PBE+D3(BJ) gives a sheet of Cu2WS2Se2 [Fmm2] (1 layer) (remark: doubtful) a VBM depth below vacuum of 5.53 eV.